Simulation summary

According to optB88-vdW//r²SCAN+rVV10, the reaction O-H* + MoO2(acac)2 → O-MoO2(acac)* + Hacac (MoO2(acac)2 = bis(acetylacetonato)dioxomolybdenum) on TiN(111) terminated by a full O overlayer where the next N plane would sit, with one H per three O (simulation cell cross-section 1.62 nm²) (remark: not checked against measurements; other bonds change too) has a ΔE, separated reactants → separated products of -0.12 eV. At the transition-state theory on optB88-vdW//r²SCAN+rVV10 level, the reaction Mo(CO)6 → Mo(CO)5* + CO* at a full inhibitor layer of bis(dimethylamino)dimethylsilane (bound by SiMe2(NMe2)2 → SiC6H17N2* + ½ H2; 2.0 per nm²) on clean (110) surface of molybdenum (1.54 nm² periodic slab, gas held at 10 Pa) (remark: not checked against measurements; from a constrained structure, not a true saddle; the inhibitors move aside, over an unknown barrier; the top may be a constrained point on the way into the layer; with estimated vibrations) shows a log10 k$_{fwd}$ (k$_{fwd}$ in s⁻¹, adsorbed reactant) at 250 °C of 2.5, a log10 of the backward rate constant (s⁻¹) at 250 °C of -15.0 and a log10 of the reactive uptake coefficient at 250 °C of -8.7. At the transition-state theory on rev-vdW-DF2//r²SCAN+rVV10 level, the reaction [C6H5O3P]H* + Hf(NMe2)4 → [C6H5O3P]Hf(NMe2)3* + HNMe2 (Hf(NMe2)4 = tetrakis(dimethylamido)hafnium) at a full inhibitor layer of phenylphosphonic acid (bound by PhPO3H2 + OH* → PC6H5O3* + H* + H2O; 3.3 per nm²), less one molecule per cell, on amorphous HfO$_{2}$ surface bearing 6.7 OH groups per nm² (1.19 nm² periodic slab, gas held at 10 Pa) (remark: not checked against measurements; an upper limit; one patch of a glass that a learned potential made; the reference layer relaxed to a lower form; with estimated vibrations) shows a log10 of net reaction events per site per second at 150 °C, disregarding competing reactions of 4.1, a log10 of net reaction events per site per second at 250 °C, disregarding competing reactions of 4.1 and a log10 of net reaction events per site per second at 350 °C, disregarding competing reactions of 3.8. According to r²SCAN+rVV10, the reaction C11H26NSi* → C8H17* + C3H9NSi* at a full inhibitor layer of (dimethylamino)dimethyl(octyl)silane (bound by SiMe2(nOct)(NMe2) → SiC11H26N* + CH3*; 1.3 per nm²) on clean (110) surface of tungsten (simulation cell cross-section 1.48 nm²) (remark: this method missed its lab check on layers' densities and losses; an unconfirmed saddle; the saddle may be that of another motion) has an energy barrier of 0.61 eV. According to transition-state theory on rev-vdW-DF2//r²SCAN+rVV10, the reaction CH3O3S* → CH3O2S* + O* at a full inhibitor layer of methanesulfonic acid (bound by MeSO3H → CH3SO3* + ½ H2; 5.7 per nm²) on clean (0001) surface of ruthenium (simulation cell cross-section 1.57 nm²) (remark: r2SCAN+rVV10 missed its lab check on layers' densities and losses; faster ways of decomposing weren't searched; the product can fall back, so it assumes a further step that takes 1 s; the products may lie far above their lowest places; with estimated vibrations) has a log10 of net reaction events per site per second at 150 °C, disregarding competing reactions of -11.0, a log10 of net reaction events per site per second at 250 °C, disregarding competing reactions of -8.6, a log10 of net reaction events per site per second at 350 °C, disregarding competing reactions of -7.0 and a log10 of net reaction events per site per second at 450 °C, disregarding competing reactions of -5.8. According to r²SCAN+rVV10, the reaction Al(iBu)3 → AlC8H18* + C4H8* + H* (in which further bonds part too; Al(iBu)3 = triisobutylaluminium) on clean (111) surface of copper (simulation cell cross-section 1.48 nm²) (remark: this method missed its lab check on barriers; a lower path may exist) has a transition-state energy relative to the adsorbed state of 0.90 eV and a transition-state energy referenced to the reactants at infinite separation of -0.93 eV. According to HSE06-D3(BJ)//r²SCAN+rVV10, bis(N,N'-diisopropylacetamidinato)manganese adsorbed on a full inhibitor layer of (dimethylamino)trimethylsilane (bound by SiMe3(NMe2) + H* → SiC3H9* + C2H7N; 0.7 per nm²) on methylated a-SiO$_{2}$ (SiOCH model) with 2.8 Si-CH$_{3}$ and 1.4 OH per nm² (simulation cell cross-section 1.45 nm²) (remark: not checked against measurements; one patch of a glass that a learned potential made; the slab may have a lower form) has a molecular E$_{ads}$, negative for exothermic adsorption of -1.12 eV.